{"compound": "amorphous phase of In-Ga-Zn-O with 1:3:6 cation stoichiometry", "system": "O atom (bonded to 3 Zn; 3.63 Å from the defect) at an O vacancy (charge 0; the missing O was bonded to 1 Ga and 3 Zn; nearest metals Zn at 1.4 Å, Zn at 1.6 Å, Zn at 2.0 Å, Ga at 2.5 Å and Zn at 2.9 Å)", "method": "LAK on r2SCAN geometries", "remark": "such values missed their lab check; a learned potential made the glass", "¹⁷O QCC (C_Q) [MHz]": 3.77}
{"compound": "m-HfO2", "system": "(H(i) + C(O)) complex, charge -1, on the O site with 4 Hf at 2.14 to 2.25 Å, atom: Hf with 6 O at 2.05 to 2.33 Å, 1 C at 2.17 Å and 1 H at 2.17 Å, 2.2 Å from the defect", "method": "DFT (r2SCAN)", "ground-state partial charge on hafnium from Bader analysis [e]": 2.54, "change in Hf Bader charge relative to the perfect crystal [e]": -0.11}